When the (11-20) surface of α-GeTe (R3m) (10.4 Å film) is calculated with PBEsol, the electron affinity is 4.26 eV. Experimentally, GeTe (R3m) has an electron affinity of 4.2 eV (2e+20 carriers per cm³, from Al-Al2O3-GeTe junction, tunnelling).